First-principles data

## the gas-phase dissociative electron attachment e⁻ + Se(iPr) → Se⁻ + iPr
CCSD(T)//ωB97X-D3(BJ) results
remark: not checked against measurements
0 K thermochemical limit for the reaction: 0.57 eV

## H⁻ production by DEA to gas-phase CHBr3 with CBr3 as the neutral fragment
CCSD(T)//ωB97X-D3(BJ) results
remark: not checked against measurements
0 K thermochemical limit for the reaction: 3.25 eV